DFT results

Crystal	Symmetry	Method	Volume [A^3/atom]
Nb2CN	No. 166	r²SCAN	11.1
Th2V3Tc	R-3m	r²SCAN	19.4
Pd5C3Bi	No. 5	r²SCAN	14.3
Pt2PdGa	No. 139	PBEsol	14.6
Ca5GeP2	No. 19	r²SCAN	26.2
CrTeI	R3m	r2SCAN+rVV10	29.6
LaMnHfO5	No. 14	r2SCAN+U	12.3
CuGa2RhS5	Pm	r2SCAN+rVV10	18.9
BaCu3PSe5	No. 194	r²SCAN	25.0
Y2MoO5	No. 2	r²SCAN	13.1
YAlAs2	No. 38	r2SCAN+rVV10	23.8
Mg7B	No. 164	r²SCAN	20.0